compound & system & functional & remark & energy relative to the polar phase at that lattice [meV per formula unit] \\
\hline
bulk tetragonal (P42/nmc) ZrO2 & clamped to the polar phase's lattice in its (100) plane, pseudocubic indices, fourfold axis in the plane along the polar phase's long axis & LDA on r2SCAN+rVV10 geometries & not checked against measurements & 33 \\